Simulation summary

Q: What does r2SCAN+rVV10 give for the etch step (*Ge)2(*GeF)SiF + F(g) → (*Ge)(*GeF)SiF2 + *Ge• (F• breaking the Si-Ge back bond, from the Si side; Ge in place of three of the site's Si neighbours) on Si(100) 2×1 with both atoms of every dimer bearing one F (1.18 nm² cell) (remark: its electronic state is in doubt)?
A: The new silicon–fluorine bond length in the product is 1.59 Å.